## CaAl2Ge2 (P-3m1), element: Ge
PBEsol, harmonic results
Ge RMS thermal displacement per Cartesian direction at 298 K from PBEsol: 0.089 Å

## MgAl2Ge2 (P-3m1), element: Ge
PBEsol, harmonic results
Ge RMS thermal displacement per Cartesian direction at 298 K from PBEsol: 0.105 Å